[r²SCAN+rVV10] PF5 (space group No. 194): modulus of rigidity (G) = 8 GPa, tensile modulus = 19 GPa
[DFT-r2SCAN] Ni4TiGe3O12 (space group R-3): modulus of rigidity (G) = 98 GPa, tensile modulus = 256 GPa
[r²SCAN+U] TiMn2NiO6 (space group No. 146): modulus of rigidity (G) = 95 GPa, tensile modulus = 246 GPa
[DFT-r2SCAN] NiY2Si3 (space group No. 20): modulus of rigidity (G) = 76 GPa, tensile modulus = 187 GPa
[DFT-PBEsol] TbCu2Al (space group Fm-3m): modulus of rigidity (G) = 32 GPa, tensile modulus = 87 GPa
[DFT-r2SCAN] Cd3Pd4Sc (space group No. 139): modulus of rigidity (G) = 51 GPa, tensile modulus = 135 GPa
[DFT-r2SCAN] Ni4ZrScLa2 (space group No. 25): modulus of rigidity (G) = 25 GPa, tensile modulus = 65 GPa
[r²SCAN+rVV10] chalcopyrite GaSb0.5As0.5: modulus of rigidity (G) = 41 GPa, tensile modulus = 101 GPa